Simulation summary

| formula | system | functional | remark | result |
|---|---|---|---|---|
| α-cristobalite SiO2(101) with 4.9 single silanols per nm² | reaction O-SiH2(NMe2)* + O3 → O-SiH(NMe2)(OOOH)* (oxidant's insertion; following O-H* + SiH2(NMe2)2 → O-SiH2(NMe2)* + HNMe2; the grafted Si is bonded to one O of the surface), 1.63 nm² cell | r²SCAN+rVV10 | - | r(Si-O), bond formed, in the product geometry 1.68 Å; r(H-O), bond formed, in the product geometry 0.98 Å |
| bare Cu2O(111) | reaction Si2Cl6 → SiCl3* + SiCl3* (dissociative adsorption; SiCl3 = trichlorosilyl), 1.24 nm² surface cell | r²SCAN+rVV10 | other bonds change too | length of the new silicon–oxygen bond in the reaction product 1.58 Å; length of the new silicon–copper bond in the reaction product 2.20 Å |
| OH/NH-terminated β-Si$_3$N$_4$(0001) (6.0 OH/nm², 6.0 NH/nm²) | etch step (*N)2Si(OH)2 + H2O(g) → (*N)Si(OH)3 + *NH (H2O breaking the Si-N back bond, with a neighbouring group of the surface as the proton's relay; once the site has reacted with 1 H2O; the site also has a dative bond to *NH2), 1.50 nm² supercell | r²SCAN+rVV10 | includes the relief of any strain from the step before; other bonds change too; the surface is metastable, as it has a lower form | length of the new silicon–oxygen bond in the reaction product 1.62 Å; new nitrogen–hydrogen bond length in the product, shorter of two 1.01 Å; product N-H bond length, longer of two newly formed bonds 1.02 Å |
| hydroxylated monoclinic-phase HfO$_2$($\bar{1}$11) at 2.3 terminal OH, 2.3 bridging OH and 2.3 H$_2$O per nm² | reaction O-H* + SiCl4 → O-SiCl3* + HCl (first ligand exchange), 1.31 nm² surface cell | r²SCAN+rVV10 | other bonds change too | length of the new silicon–oxygen bond in the reaction product 1.57 Å |
| TiN(111) terminated by a full O layer occupying the next N lattice sites, with one O in three bearing H | reaction O-H* + SiH3(NiPr2) → O-SiH3* + HNiPr2 (first ligand exchange), surface cell area 0.93 nm² | r²SCAN+rVV10 | - | r(Si-O), bond formed, in the product geometry 1.66 Å |